Computed values

Within r²SCAN+rVV10 on rescaled r²SCAN geometries, the V_N–C complex in cubic TiN (titanium nitride) (space group #225) (remark: not checked against measurements) is found to have a log10 of the vacancies per host atom needed to trap half of the C (100 °C) of -97.3, a log10 of the vacancies per host atom needed to trap half of the C (400 °C) of -53.6 and a log10 of the vacancies per host atom needed to trap half of the C (800 °C) of -33.3.
Vacancy-assisted Pd migration in cubic RhAl (rhodium aluminide) (space group #221) (Al-site substitutional–vacancy pair, vacancy also on the Al site) was studied in RPBE on r²SCAN geometries (remark: the same calculation in r2SCAN missed its lab check; may not be converged with the cell's size; an upper bound), where its activation energy of diffusion at a fixed vacancy concentration equals 2.97 eV.
An In atom (neighbours O at 2.07, 2.07, 2.16, 2.18 and 2.26 Å; nearest metal Ga at 2.89 Å; 5.34 Å from the defect) at an O vacancy holding one H (charge 0; as H on metal; the missing O was bonded to 2 Ga and 1 Zn; nearest metals Ga at 2.0 Å, Zn at 2.0 Å, Ga at 2.1 Å, Ga at 3.4 Å and Zn at 3.9 Å) in amorphous oxide with a metal composition of In:Ga:Zn = 1:3:2 was studied in r²SCAN (remark: not checked against measurements; a learned potential made the glass; this method's Ga and In couplings were 30 to 70% too small in two measured radicals; the isotropic part lacks core polarization; this form is never the stable one in HSE06), where its isotropic ¹¹⁵In hyperfine coupling equals 78.8 MHz, its principal ¹¹⁵In hyperfine value (smallest in size) equals 77.5 MHz, its principal ¹¹⁵In hyperfine value (middle in size) equals 78.2 MHz and its principal ¹¹⁵In hyperfine value (largest in size) equals 80.9 MHz.
Within r²SCAN ΔSCF on r²SCAN+rVV10 geometries, a C atom (in CH3; bonded to 3 H, and to 3 Co of the surface) of reacted SiMe3(NHSiMe3) (split into C5H16NSi2 (on Co) and CH3 (on Co)) on adsorbate-free Co (0001) facet (θ = 0.68 nm⁻²) (remark: its lab check passed, but had no case like this; other products may be lower) is found to have a core-level C 1s binding energy (from the Fermi level, calibrated to one measured line) of 283.76 eV.
A Cu–Zr defect pair (Cu(i)–Zr(Hf)) in monoclinic hafnium oxide (space group #14) (charge 0, spin 1/2, about C1 symmetry, nucleus: Cu with 3 O at 1.95 to 2.19 Å, 1 Zr at 2.55 Å and 3 Hf at 2.63 to 2.74 Å, part of the defect, 2.55 Å from the atom with the most spin) was studied in r²SCAN on HSE06 geometries (remark: this charge is never the stable one), where its net spin on the atom (in its Voronoi cell) equals 0.248 electrons.
Within vdW-DF2, CO on an otherwise clean Au(111) surface (molecular adsorption, coverage 0.86 nm⁻²) (remark: the real surface's reconstruction is left out) is found to have a shortest bond from adsorbate C to surface Au of 2.10 Å.
Within HSE06 ΔSCF on r²SCAN+rVV10 geometries, a C atom (in C11H19O2; bonded to 4 C; one of 2 alike) of reacted 2,2,6,6-tetramethyl-3,5-heptanedione (enol) (split into C11H19O2 (on Cu) and H (on O)) on pristine Cu2O (111) facet (θ = 0.81 nm⁻²) (remark: not checked against measurements; another termination may be more stable; the surface is metastable, as it has a lower form; includes a rearrangement of the slab; other products may be lower) is found to have a core-level C 1s binding-energy shift (relative to C bonded to 4 C in gaseous Hthd, a mean over 2 such atoms) of -0.21 eV.
Within PBEsol at r²SCAN's lattice, a Si–Sc defect pair (SiZr–ScZr) in m-zirconia (charge -1, C1 symmetry, local vibrational mode: the highest of 3) (remark: its lab check passed, but had no case like this) is found to have a harmonic wavenumber of 874 cm-1.
V_S + H near the interface of amorphous Al2O3 on single-layer MoS2 (1.5 Å from interface 1 in monolayer MoS2) was studied in HSE06+D3(BJ) (remark: one site in one model; the passivant doesn't stay bonded at the defect; its depth differs with its charge; not checked against measurements), where its binding energy (positive if bound) relative to a free H atom (charge +1 before and after) equals 3.66 eV and its binding energy (positive if bound) relative to a free H atom (Fermi level at the VBM of monolayer MoS2) equals 3.66 eV.
A gain peak (mostly the Si-H stretch of SiH bonded to three Ru) in the infrared difference spectrum (after less before, reacting groups only, field normal to the surface, 20 cm-1 line width) of the step SiH3(NiPr2) → SiH3* + NiPr2* on bare (0001)-oriented Ru (lateral cell size 1.0 nm²) was studied in r²SCAN+rVV10 (remark: not checked against measurements; the product may have lower forms), where its infrared intensity gained (per cell, as that of one line of the same height) equals 23 km/mol.
The band of the La-O stretch of OH bonded to two La and Mo (mixed with the antisymmetric La-O stretch of O bonded to three La and Mo; one mode per cell) at the reacting site after the step O-H* + MoO2Cl2 → O-MoO2Cl* + HCl on hydroxylated hexagonal La2O3(0001) with 10.0 × 10¹⁴ OH per cm² (lateral cell size 1.2 nm²) was studied in r²SCAN+rVV10 (remark: such values missed their lab check in r2SCAN+rVV10; one of several forms of this termination; the product may have lower forms), where its harmonic wavenumber equals 395 cm-1.
a Ge dangling bond (backed by three Ge) near the interface of HfO2 on Ge(001) (0.6 Å into the Ge from interface 1, the upper (001) face of Ge against HfO2, total charge 0, reaction: Ge-H → H in one of that atom's back bonds) was studied in HSE06 (remark: one path at one site in one model; the bonds that change differ from those named; the reactants have a lower arrangement; not checked against measurements), where its forward barrier equals 0.42 eV and its reaction energy (final less initial state) equals 0.28 eV.
Within r²SCAN with half a core hole, an O atom (neighbours Ga at 1.84 Å (which has 4 O), Ga at 1.96 Å (5 O), In at 2.11 Å (5 O)) in amorphous oxide with a metal composition of In:Ga:Zn = 1:4:1 (pristine, quenched model 3, 1 eV broadening, energies calibrated against the measured ZnO peak) (remark: not checked against measurements; a learned potential made the glass) is found to have a peak cross-section of the O K-edge absorption (1st of 2 peaks) of 0.83 Mb and a peak cross-section of the O K-edge absorption (2nd of 2 peaks) of 1.26 Mb.
A B–B defect pair (BSi–BSi) in orthorhombic Si2N2O (disilicon dinitride oxide) (space group #36) (charge -1, spin 1/2, about C1 symmetry, nucleus: O with 1 B at 1.47 Å and 1 Si at 1.61 Å, 2.51 Å from the atom with the most spin) was studied in DD-PBE0 on HSE06 geometries, where its isotropic ¹⁷O hyperfine coupling a equals -5.88 MHz, its axial ¹⁷O hyperfine coupling b (A∥ = a + 2b) equals -4.36 MHz, its quadrupole coupling eQVzz/h of ¹⁷O equals -6.86 MHz and its net spin on the atom (in its Voronoi cell) equals 0.022 electrons.
Bi incorporated on the In sublattice (BiIn) in bixbyite indium oxide (space group #206) (charge +1, spin 1/2, on the In site with 6 O at a mean 2.19 Å, about C2 symmetry, nucleus: In with 6 O at 2.15 to 2.20 Å, 3.89 Å from the atom with the most spin, mean of 2 alike) was studied in HSE06 (remark: the isotropic part lacks core polarization), where its principal ¹¹⁵In hyperfine value (smallest in size) equals 15.2 MHz, its principal ¹¹⁵In hyperfine value (middle in size) equals 15.5 MHz and its principal ¹¹⁵In hyperfine value (largest in size) equals 19.2 MHz.
Within r²SCAN with semicore states, an O atom (bonded to 4 In at 2.19 to 2.30 Å) in a-InGaO (In:Ga = 2:1) (defect-free quenched configuration #3) (remark: such values missed their lab check; a learned potential made the glass) is found to have a quadrupole coupling C_Q of ¹⁷O of 1.67 MHz.